First-principles data

According to r2SCAN, a Zn atom (bonded to 4 O; 3.08 Å from the defect) at an O vacancy holding two H (charge +2; as one H on metal and a hydroxyl; the missing O was bonded to 2 In, 1 Ga and 1 Zn; nearest metals Ga at 1.9 Å, In at 2.2 Å, In at 2.6 Å, Zn at 2.6 Å and Zn at 3.5 Å) in amorphous InGaZnO4 of low density (4.75 g/cm³) (remark: such values missed their lab check; a learned potential made the glass) has a ⁶⁷Zn quadrupolar coupling constant C_Q of 26.0 MHz and an asymmetry parameter of the nuclear quadrupole interaction of 0.65.